Computed values

r2SCAN predicts that a Zn atom (neighbours O at 2.11, 2.12, 2.15 and 2.25 Å; H at 1.64 Å; nearest metal Zn at 3.14 Å; 1.64 Å from the defect) at interstitial H (charge -1; as H on metal; nearest metals Zn at 1.6 Å, Zn at 2.4 Å, In at 2.7 Å, In at 3.3 Å and In at 3.4 Å) in amorphous oxide of In and Zn in the atomic ratio 2:1 (remark: not checked against measurements; a learned potential made the glass; usually not the lowest form at this charge; without the cell's charged background, about 0.2 eV higher per unit of positive charge; with the core hole its sign may differ) has a ΔEB(Zn 1s, initial state) with respect to the pristine-film Zn average of 0.24 eV and a Zn 1s binding energy shift in the initial-state approximation, relative to the same atom without the defect of -0.05 eV.
r2SCAN on HSE06 geometries gives a germanium–oxygen divacancy (v_Ge–v_O) in alpha-quartz germanium oxide (space group P3_121, no. 152) (charge +1, spin 1/2, about C1 symmetry, nucleus: O with 1 Ge at 1.77 Å, with the most spin) a ¹⁷O quadrupolar coupling constant CQ of -14.2 MHz and a spin density integrated over the atom's Voronoi cell of 0.938 electrons.
HSE06 gives Ca on Al's site next to Zn on Al's site in wurtzite AlN (space group P63mc) (charge -1, spin 1/2, about Cs symmetry, nucleus: N with 4 Al at 1.86 to 1.91 Å, 2.79 Å from the atom with the most spin, mean of 2 alike) a ¹⁴N HFC principal value Aii (lowest in magnitude) of 0.96 MHz, a principal component of A(¹⁴N) with the second-largest magnitude of 0.97 MHz, a ¹⁴N hyperfine A-tensor eigenvalue with the largest absolute value of 8.12 MHz and a core-polarization contribution to the ¹⁴N isotropic hyperfine coupling constant of -2.21 MHz.
LDA gives a bilayer of GaSe-type Ga2SSe (S-Ga-Ga-Se from the bottom) on PtSe2 midway between AbC AbbA and AbC BccB stacking (sites lettered from the bottom, anions in capitals, strained to a common lattice) (remark: not checked against measurements) an energy relative to AbC AbbA stacking of 26.07 meV per unit cell, a spacing of the atomic planes bounding the van der Waals gap of 3.073 Å and an electrostatic potential difference (vacuum above minus vacuum below) of 329.2 mV.
r2SCAN predicts that (110) cleavage of cubic lead(II) selenide (space group Fm-3m, no. 225) (cleaved between atomic layers 2.18 Å apart, each surface terminated by both Pb and Se) has a cohesive stress at a rigid separation of 1.05 Å of 5.72 GPa, a cohesive stress at a rigid separation of 1.4 Å of 4.34 GPa, a cohesive stress at a rigid separation of 1.9 Å of 2.62 GPa, a cohesive stress at a rigid separation of 2.6 Å of 1.18 GPa and a cohesive stress at a rigid separation of 3.6 Å of 0.34 GPa.
RPBE + defect scattering theory gives one extra P atom in cubic cobalt monosilicide (space group P2_13, no. 198) (on a Si site, having kicked out the Si atom) (remark: not checked against measurements; only the initial slope, as a whole at.% may add far less; may not be converged with the cell's size; less reliable, as a host atom has left its site) a dρ_0/dc (c → 0) of 2340 μΩ cm per at.%.
ωB97M-V/SMD//B3LYP-D4 with no outer waters gives aqueous [Ru(NH3)2(H2O)4]⁴⁺ (octahedral, triplet) a HOMO level of -12.992 eV, a LUMO energy (may be a diffuse state) of -3.888 eV, an implicit solvation energy of -3391.3 kJ mol⁻¹ and a dipole moment (origin at the center of mass) of 1.61 D.
LC-ωPBE-D3(BJ)/SMD//B3LYP-D4 predicts that the aqueous cleavage of the Si-N bond of SiF3-NHSi(OH)3 (a cluster model of silicon nitride) by H3PO4 (3 further explicit waters, etchant at 1 mol/L, associative path) (remark: this method missed its lab check; the change with temperature is unreliable; another path, with a much lower barrier, may be taken instead; ωB97M-V's Si-N barriers are far below those from measured etch rates) has a common logarithm of the transition-state theory (TST) rate per bond per second in 1 molar etchant at 80 °C of 7.3 and a common logarithm of the transition-state theory (TST) rate per bond per second in 1 molar etchant at 160 °C of 6.2.